Simulation summary

r²SCAN predicts that La2PdCuGe4 [Amm2] has a superconducting transition temperature for μ* = 0.10 of 1.2 K and a superconducting transition temperature for μ* = 0.16 of 0.29 K.

PBEsol + SOC gives hexagonal BaSn₃ [P6₃/mmc] a superconducting transition temperature for μ* = 0.10 of 1.8 K and a superconducting transition temperature for μ* = 0.16 of 0.74 K.